Within ωB97M-V/C-PCM//B3LYP-D4, the Ge-Ge bond-breaking step in germanium etching by aqueous F⁻ (cluster model GeHF2-GeH3) (3 further explicit waters, etchant at 1 mol/L, associative path) (remark: this method missed its lab check) is found to have a Gibbs free energy of the fourth transition state (H transfer) relative to the separated reactants at 25 °C of 93.9 kJ/mol and a product-complex free energy at 25 °C, referenced to the free reactants of -23.8 kJ/mol. gaseous MoI2 (name: molybdenum diiodide) was studied in PBE0-D3(BJ)//ωB97X-D3(BJ) (remark: not checked against measurements), where its vertical IE equals 8.13 eV, its AIE equals 8.12 eV and its adiabatic electron affinity equals 2.86 eV. Within DFT (r2SCAN), Cl interstitial in low-density amorphous InGaZnO4 (5.24 g/cm³) (charge -1, as a chloride ion, with Cl bonded to Zn at 2.37 Å, Zn at 2.53 Å) (remark: a learned potential made the glass) is found to have a wavenumber of the highest harmonic normal mode of the defect in a frozen host of 219 cm^-1 and a net atomic charge of that Cl from Bader analysis of -0.68 e. Within r2SCAN on HSE06 geometries, the (Ge_Si–H_i) defect complex in quartz (SiO2) [#154] (charge 0, spin 1/2, about C1 symmetry, nucleus: O with 1 Si at 1.60 Å and 1 Ge at 1.74 Å, 1.74 Å from the atom with the most spin) (remark: this charge is never the stable one; in a test radical the isotropic part was over 25% off the all-electron value) is found to have an isotropic hyperfine parameter a for ¹⁷O of -89.2 MHz and a uniaxial hyperfine constant b of the oxygen-17 nucleus (A∥ = a + 2b) of -16.0 MHz.